Calculated properties

Calculations on Zr2FeGaC (space group P4/mmm) with vdW-DF2 (remark: not the ground state) yield a net spin moment of 0.39 μ_B/atom.